PBEsol predicts that hafnium zirconate (I4₁/a, tetragonal) has an energy of mixing ΔE_mix (reference states: HfO₂ and ZrO₂, both in space group P42/nmc) of 0.761 meV atom⁻¹ and a Γ-point frequency of the computational cell's topmost phonon branch of 694.4 cm⁻¹. PBE gives Zr₃HfO₈ (I-42m, tetragonal) an energy of mixing ΔE_mix (reference states: HfO₂ and ZrO₂, both in space group P42/nmc) of 0.621 meV atom⁻¹.